DFT results

Task: estimate the r²SCAN result for La₄Ir₂Pd (C2/m).
Answer: CIELAB lightness L* 70, a* value 6, b* coordinate in CIELAB colour space 2 and colour coordinate C* (CIELAB) 7

Q: What does r2SCAN+rVV10 give for Ba2ScZrSe6 (Fm-3m)?
A: The CIELAB lightness L* is 61, the a* value is 2, the b* coordinate in CIELAB colour space is -8 and the colour coordinate C* (CIELAB) is 8.

Q: What does r²SCAN give for La₈NiAg₂ (C2/m)?
A: The CIELAB lightness L* is 85, the a* value is -2, the b* coordinate in CIELAB colour space is 4 and the colour coordinate C* (CIELAB) is 5.

Task: estimate the r²SCAN result for SnMo₆Se₈ (R3̄).
Answer: CIELAB lightness L* 70, a* value 2, b* coordinate in CIELAB colour space -3 and colour coordinate C* (CIELAB) 3

Task: estimate the r²SCAN result for LaAgAsO (P4/nmm).
Answer: CIELAB lightness L* 51, a* value -3, b* coordinate in CIELAB colour space -16 and colour coordinate C* (CIELAB) 16

Task: estimate the r²SCAN result for Pd2Cu3Zn3 (Pmmm).
Answer: CIELAB lightness L* 84, a* value 2, b* coordinate in CIELAB colour space 10 and colour coordinate C* (CIELAB) 10

Task: estimate the r²SCAN result for ZrMn2 (R-3m).
Answer: CIELAB lightness L* 79, a* value 0.00, b* coordinate in CIELAB colour space 4 and colour coordinate C* (CIELAB) 4

Task: estimate the r²SCAN result for BaMgZnSn2 (I-4m2).
Answer: CIELAB lightness L* 79, a* value -4, b* coordinate in CIELAB colour space 2 and colour coordinate C* (CIELAB) 5

Q: What does r²SCAN give for Sr₄Pd₃Ge (Pmm2)?
A: The CIELAB lightness L* is 74, the a* value is -4, the b* coordinate in CIELAB colour space is 9 and the colour coordinate C* (CIELAB) is 10.

Task: estimate the r2SCAN+rVV10 result for Sr₃ZnO (Pm3̄m).
Answer: CIELAB lightness L* 65, a* value 0.00, b* coordinate in CIELAB colour space 2 and colour coordinate C* (CIELAB) 2

Q: What does r²SCAN give for Mo2RhPt (Pmm2)?
A: The CIELAB lightness L* is 82, the a* value is 0.00, the b* coordinate in CIELAB colour space is -2 and the colour coordinate C* (CIELAB) is 2.

Task: estimate the r²SCAN result for Rh₂AuSn (Fm3̄m).
Answer: CIELAB lightness L* 77, a* value 5, b* coordinate in CIELAB colour space 7 and colour coordinate C* (CIELAB) 8

Task: estimate the r²SCAN result for Sr₂ScPt₇P₃ (I4̄m2).
Answer: CIELAB lightness L* 78, a* value -2, b* coordinate in CIELAB colour space 9 and colour coordinate C* (CIELAB) 9

Task: estimate the r²SCAN result for Ta₅AlSi₂ (I4/mcm).
Answer: CIELAB lightness L* 76, a* value 0.00, b* coordinate in CIELAB colour space 4 and colour coordinate C* (CIELAB) 4

Q: What does r²SCAN give for Ti₆V₇ (R3̄m)?
A: The CIELAB lightness L* is 84, the a* value is -2, the b* coordinate in CIELAB colour space is 2 and the colour coordinate C* (CIELAB) is 3.

Q: What does r²SCAN give for Pd₃PtB (Immm)?
A: The CIELAB lightness L* is 81, the a* value is 1, the b* coordinate in CIELAB colour space is 8 and the colour coordinate C* (CIELAB) is 8.

Q: What does r²SCAN give for γ-molybdenum monocarbide?
A: The CIELAB lightness L* is 76, the a* value is 1, the b* coordinate in CIELAB colour space is -5 and the colour coordinate C* (CIELAB) is 5.

Task: estimate the r2SCAN+rVV10 result for Y₄AgTeSe₂ (P2/m).
Answer: CIELAB lightness L* 71, a* value -2, b* coordinate in CIELAB colour space 18 and colour coordinate C* (CIELAB) 18

Task: estimate the r²SCAN result for Mo2AlC MAX phase (P63/mmc).
Answer: CIELAB lightness L* 73, a* value 14, b* coordinate in CIELAB colour space 8 and colour coordinate C* (CIELAB) 16

Q: What does r2SCAN+rVV10 give for La₄SiTe₃ (I4/mmm)?
A: The CIELAB lightness L* is 61, the a* value is -1, the b* coordinate in CIELAB colour space is 4 and the colour coordinate C* (CIELAB) is 4.

Q: What does r²SCAN give for pentacopper silicide (Cm)?
A: The CIELAB lightness L* is 84, the a* value is 4, the b* coordinate in CIELAB colour space is 5 and the colour coordinate C* (CIELAB) is 6.

Task: estimate the r²SCAN result for Mg2RhAl4Ge2 (I4/mmm).
Answer: CIELAB lightness L* 78, a* value 0.00, b* coordinate in CIELAB colour space -8 and colour coordinate C* (CIELAB) 8

Q: What does r²SCAN give for Ca₂MgRh₄Ge₃ (P4̄m2)?
A: The CIELAB lightness L* is 80, the a* value is 1, the b* coordinate in CIELAB colour space is 2 and the colour coordinate C* (CIELAB) is 3.

Q: What does r²SCAN give for SrLa₂Sn₂ (P4/mbm)?
A: The CIELAB lightness L* is 74, the a* value is -1, the b* coordinate in CIELAB colour space is 2 and the colour coordinate C* (CIELAB) is 2.